{"formula": "perovskite SrTiO3 with 4 Ba for Sr in 8 formula units", "case": "one quasi-random cell, (111) film at -2% biaxial strain, space group Cc, pseudocubic axes a ≤ b ≤ c", "xc": "DFT-PBEsol", "remark": "the same calculation in PBEsol on the r2SCAN+rVV10 structure missed its lab check; for one orientation of the dopants", "high-frequency dielectric constant along a": 6.29, "ε∞ along b": 6.29, "optical-frequency dielectric constant for E ∥ c": 6.29}
{"formula": "Y-substituted SrZrO3 perovskite (2 Y replacing Zr, 1 O vacancy, 8-f.u. cell)", "case": "lowest arrangement found, stress-free, space group Pm, pseudocubic axes a ≤ b ≤ c", "xc": "DFT-PBEsol", "remark": "the same calculation in PBEsol on the r2SCAN+rVV10 structure missed its lab check", "high-frequency dielectric constant along a": 4.51, "ε∞ along b": 4.47, "optical-frequency dielectric constant for E ∥ c": 4.46}
{"formula": "perovskite compound LaLuO3", "case": "(111) film at -2% biaxial strain, space group P21/c, pseudocubic axes a ≤ b ≤ c", "xc": "PBEsol on r2SCAN+rVV10 geometries", "remark": "this method missed its lab check", "high-frequency dielectric constant along a": 4.53, "ε∞ along b": 4.74, "optical-frequency dielectric constant for E ∥ c": 4.74}
{"formula": "anatase polymorph of TiO2 doped substitutionally with 1 Sc (for Ti) and interstitially with 1 Li per 16 formula units", "case": "lowest arrangement found, stress-free, space group Pmm2, the ideal anatase cell's axes a ≤ b", "xc": "DFT-PBEsol", "remark": "the same calculation in PBEsol on the r2SCAN+rVV10 structure missed its lab check", "high-frequency dielectric constant along a": 6.63, "ε∞ along b": 6.57, "optical-frequency dielectric constant for E ∥ c": 6.05}
{"formula": "Ca5Ti4O13 (Ruddlesden-Popper)", "case": "stress-free, space group Cmc21, the ideal Ruddlesden-Popper cell's axes a ≤ b", "xc": "DFT (LDA)", "remark": "the same calculation in PBEsol on the r2SCAN+rVV10 structure missed its lab check", "high-frequency dielectric constant along a": 5.88, "ε∞ along b": 5.88, "optical-frequency dielectric constant for E ∥ c": 5.67}
{"formula": "perovskite BaZrO3 with 1 In and 1 Ta both substituting for Zr per 8 formula units", "case": "lowest arrangement found, stress-free, space group P-1, pseudocubic axes a ≤ b ≤ c", "xc": "DFT-PBEsol", "remark": "the same calculation in PBEsol on the r2SCAN+rVV10 structure missed its lab check; its symmetry isn't settled", "high-frequency dielectric constant along a": 4.91, "ε∞ along b": 4.94, "optical-frequency dielectric constant for E ∥ c": 4.90}
{"formula": "perovskite BaZrO3 with 1 Zn for Zr and 1 O vacancy in 8 formula units", "case": "lowest arrangement found, stress-free, space group Cm, pseudocubic axes a ≤ b ≤ c", "xc": "PBEsol on r2SCAN+rVV10 geometries", "remark": "this method missed its lab check; its symmetry isn't settled", "high-frequency dielectric constant along a": 4.86, "ε∞ along b": 4.86, "optical-frequency dielectric constant for E ∥ c": 4.82}
{"formula": "Ruddlesden-Popper Sr4Ti3O10 with 4 Sr replaced by Pb per 2 formula units", "case": "lowest arrangement found, stress-free, space group P1, the ideal Ruddlesden-Popper cell's axes a ≤ b", "xc": "PBEsol on r2SCAN+rVV10 geometries", "remark": "this method missed its lab check; its symmetry isn't settled", "high-frequency dielectric constant along a": 6.85, "ε∞ along b": 6.29, "optical-frequency dielectric constant for E ∥ c": 6.68}